Simulation summary

amorphous oxide with a metal composition of In:Ga:Zn = 2:1:1, In atom (bonded to 6 O; 2.68 Å from the defect) at interstitial H (charge -1; as a hydroxyl; nearest metals Ga at 2.3 Å, Zn at 2.5 Å, In at 2.7 Å, In at 2.8 Å and Zn at 2.8 Å) by HSE06 on r2SCAN geometries (remark: such values missed their lab check, which had only other elements; a learned potential made the glass; it may ionize in a larger cell; metals trap two of the electrons, and in HSE06 such forms are almost never as stable as charge +1; includes a lasting rearrangement of the glass) → quadrupole coupling C_Q of ¹¹⁵In 149 MHz
slab model of the monoclinic HfO₂ (001) surface (P21/c, free-standing, 3 cation layers), uncovered surfaces by one-shot HSE06 on r2SCAN+rVV10 orbitals and geometries (remark: this method missed its lab check; it may have no barrier to the lower form; only metastable; the k-mesh can miss a band edge) → ionisation energy (from the bulk band edge, face with the higher vacuum level) 8.59 eV, ionisation energy (from the bulk band edge, face with the lower vacuum level) 8.36 eV
shorted Hf₀.₅Zr₀.₅O₂ FeCAP (Pca21 phase, (001) orientation) with CoSi₂(110) on both sides, ordered alloy slab spanning 8 cation planes, fluorite-phase CoSi₂ constrained to the film's in-plane lattice, one domain, abrupt interfaces, polarization defined against cubic fluorite by RPBE on r2SCAN+rVV10 geometries (remark: the same calculation in r2SCAN+rVV10 missed its lab check; includes any change in the interface's bonding) → change in the electron barrier on polarization switching (pointing away from the electrode minus toward it) -0.10 eV
W((CH3)3CN)(N(CH3)2) adsorbed on W(110) by rev-vdW-DF2 → shortest bond from adsorbate W to surface W 2.55 Å, shortest bond from adsorbate N to surface W 2.00 Å, longest C-C bond length within the adsorbate 1.54 Å, longest W-N bond length within the adsorbate 2.15 Å, longest C-N bond length within the adsorbate 1.48 Å
SiH₃OC(CH₃)(CHC(CH₃)(O)) on Pt(111) by optB88-vdW//rev-vdW-DF2 (remark: the same calculation in rev-vdW-DF2 missed its lab check on binding energies; a lower, chelated state may have been missed) → harmonic free energy of adsorption at 10 Pa (200 °C) 0.08 eV, harmonic free energy of adsorption at 10 Pa (300 °C) 0.36 eV, harmonic free energy of adsorption at 10 Pa (400 °C) 0.64 eV
the gas-phase reaction Mo(CO)5(thf) → Mo(CO)5 + THF, thf: tetrahydrofuran by PBE0-D3(BJ) (remark: this method missed its lab check) → bond dissociation enthalpy at 298 K 102.4 kJ/mol, reaction entropy at 298 K and 1 bar 161 J/(mol K)
second intermediate in the aqueous cleavage of the Si-O bond of SiF3-OSiH3 (a cluster model of SiO2) by water (helped by HF), 3 further explicit waters, etchant at 1 mol/L, associative path; at this point: adduct by B3LYP-D4/C-PCM → Si-O distance (bond to the leaving group) 1.673 Å
gas-phase dissociative electron attachment e⁻ + NsBu2 → CH3CHNCH(CH3)CH2CH3 + C2H5⁻, parent molecule: di-sec-butylaminyl radical by PBE0-D3(BJ)//ωB97X-D3(BJ) (remark: not checked against measurements) → thermochemical threshold energy at 0 K 1.22 eV
amorphous In-Zn-O with In:Zn = 1:2, O atom (bonded to 2 In and 2 Zn at 1.94 to 2.34 Å), pristine, quenched model 2 by r2SCAN with semicore states (remark: such values missed their lab check; a learned potential made the glass; the sign means little, as η is near 1) → quadrupole coupling C_Q of ¹⁷O -2.03 MHz
bare Ir(111), C atom (in C6H5CoO; bonded to H, 2 C and Co; one of 5 alike) of the adsorbed product of the step CoCp(CO)2 → Co(C5H5)(CO)* + CO*, coverage 0.98 per nm² by r2SCAN ΔSCF on r2SCAN+rVV10 geometries (remark: its lab check passed, but had no case like this; the product may have lower forms) → core-level C 1s binding energy (from the Fermi level, calibrated to one measured line) 284.08 eV
clean RuAl(110), C atom (bonded to H and 2 C, and to Ru of the surface; one of 4 alike) of intact adsorbed aniline, adsorbate coverage of 1.00 per nm² by PBEsol ΔSCF on r2SCAN+rVV10 geometries (remark: not checked against measurements) → core-level C 1s binding-energy shift (relative to C bonded to H and 2 C in gaseous aniline, 1.39 and 1.39 Å from its heavy neighbours, after adding the adsorbate-free surface's work function) -0.97 eV
IrGe [Pnma], r2SCAN structure, axes b < a < c by GGA-PBEsol → mean Fermi velocity 5.60 ×10⁵ m/s
amorphous SiO₂ with 4.1×10¹⁴ OH/cm², reaction O-H* + Mo(cht)(CO)3 → O-Mo(CO)3(cht·H)* (Mo(cht)(CO)3 = tricarbonyl(cycloheptatriene)molybdenum) at a full inhibitor layer of acetic acid (bound by AcOH + OH* → C2H3O2* + H2O; 3.4 per nm²), less one molecule per cell,, 1.45 nm² supercell by r2SCAN+rVV10 (remark: one patch of a glass that a learned potential made; the slab has a lower form) → Bader charge of the reacting O atom at the transition state -1.46 e, Bader charge of the reacting H atom at the transition state 0.44 e, Bader charge of the reacting Mo atom at the transition state 1.49 e, Bader charge of the reacting C atom at the transition state -0.14 e
isolated slab of 4 cation layers cleaved from bulk brookite TiO₂ parallel to (111), Miller indices referred to a 9.2 × 5.4 × 5.1 Å cell, clean surface by r2SCAN+rVV10 (remark: not checked against measurements; the k-mesh can miss a band edge) → ionisation energy (mean of both faces) 7.61 eV, electron affinity (mean of both faces) 4.73 eV, calculated band gap (counting any surface states) 2.9 eV
the aqueous cleavage of the Si-N bond of Si(OH)F2-NHSiH3 (a cluster model of silicon nitride) by H3PO4, 3 further explicit waters, etchant at 1 mol/L, associative path by ωB97M-V/SMD//B3LYP-D4 (remark: this method missed its lab check) → Gibbs energy of the reactant complex relative to the separated reactants (25 °C) 20.0 kJ/mol, Gibbs energy of the first transition state relative to the separated reactants (Si-O forms, 25 °C) 25.5 kJ/mol, Gibbs energy of the first intermediate relative to the separated reactants (adduct, 25 °C) 16.9 kJ/mol, Gibbs energy of the second transition state relative to the separated reactants (H transfer, 25 °C) 32.7 kJ/mol, Gibbs energy of the second intermediate relative to the separated reactants (adduct, 25 °C) 1.8 kJ/mol, Gibbs energy of the product complex relative to the separated reactants (25 °C) -24.6 kJ/mol
Cl at the Σ5 (310)[001] symmetric tilt grain boundary in fcc Cu, one solute atom per 0.81 nm² by r²SCAN (remark: not checked against measurements) → free-surface segregation energy from a substitutional site in bulk Cu (negative if bound) (solute at its most stable site on either fracture surface) -4.24 eV
cleavage of the Cu(N₂)–Cl bond in gas-phase CuCl(N₂) by PBE0-D3(BJ)//ωB97X-D3(BJ) (remark: not checked against measurements; a ligand is only loosely held, with no true bond) → bond dissociation energy at 0 K 4.71 eV
hexafluorobutadiene adsorbed on bare Cu2O(111), coverage 0.81 × 10¹⁴ cm⁻², molecular state by r2SCAN+rVV10 (remark: the surface is metastable, as it has a lower form; a bond of the surface opens) → shortest bond from adsorbate C to surface O 1.31 Å, largest change in C-C bond length on adsorption 0.182 Å, largest change in C-F bond length on adsorption 0.094 Å
bare Ru(0001), surface Ru atom (bonded to 9 Ru, and to N and Zr of the adsorbate; 0.2 Å above the adsorbate-free surface's top heavy atom) beside intact adsorbed Zr(NMe2)4, coverage 0.99 per nm² by r2SCAN on r2SCAN+rVV10 geometries → Bader charge of Ru (ground state) -0.04 e, Bader charge of Ru (with the core hole, counting its charge) -0.30 e
a-HfAl₂O₅, reaction Al-O + HF → Al-F + H-O of one molecule with one Al-O bond, product side, one reacting bond of 1.85 Å picked for a low-energy TS, attacked Al centre bearing 5 O, departing O bearing 3 Al at 95° and 125° to the reacting bond by r2SCAN+rVV10 (remark: a learned potential made the glass; other bonds change too; the molecule falls apart with no barrier; the attacked bond doesn't fully break) → Bader charge of the attacked Al 2.52 e, Bader charge of the leaving O -1.51 e, Bader charge of the molecule's F -0.90 e, Bader charge of the transferred H 0.66 e
4H-SiC [P6₃mc], Ta-for-Si substitution, 4H, Si(k) site, q = +1, free-carrier scattering neglected, directionally averaged by r2SCAN + T-matrix and Boltzmann transport (remark: this method missed its lab check on dopants that give free carriers; the defect's scattering is probably a little low) → threshold defect concentration (lowering the lattice thermal conductivity at 300 K by 10%) 8.6e+17 cm⁻³, threshold defect concentration (lowering the lattice thermal conductivity at 300 K by 50%) 2.9e+19 cm⁻³
aqueous cleavage of the Si-O bond of Si(OSiH3)2(CH3)-OSiH3 (a cluster model of a low-k organosilicate) by water (helped by F⁻), associative attack at 1 molar etchant, with 3 more water molecules included explicitly by PBE0-D3(BJ)/SMD//B3LYP-D4 (remark: this method missed its lab check; the change with temperature is unreliable) → log10 of the Eyring rate per bond in s⁻¹ (80 °C, 1 mol/L of etchant) -4.9
p(2×2) asymmetric-dimer phase of bare Si(100), band of the rock of CH3 bonded to Si (mixed with the antisymmetric Si-C stretch of CH3 bonded to Si; the 2nd highest in wavenumber of 3 such; 2 modes per cell) at the reacting site after the step SiMe3(NMe2) → SiMe3* + NMe2*, cell area 1.2 nm² by GGA-PBEsol (remark: not checked against measurements; the product may have lower forms) → infrared intensity (per cell, field normal to the surface) 1.7 km/mol
wurtzite AlN(0001) capacitor with short-circuited Pt(111) electrodes, 12 cation planes thick, fcc Pt strained to fit the film, abrupt single-domain model, at the interface that the polarization points away from by r2SCAN+rVV10 (remark: not checked against measurements; an electrode reconstructed) → distance from the film's outermost cations to the electrode's first plane 2.64 Å, buckling of the electrode's first plane 0.35 Å, Bader charge of the nearer half of the electrode 1.25 e/nm², mean Bader charge of the film's outermost N -1.94 e, greatest height of the film's N beyond its outermost cations 0.53 Å